First-principles data

compound  system  method  remark  lowest segregation energy, referenced to a substitutional site in bulk W (negative values favour segregation) [eV]
W (bcc) sigma-5 (210)[001] symmetric tilt boundary containing Mg  area per solute atom of 0.90 nm²  RPBE  the same calculation in r2SCAN missed its lab check  -0.80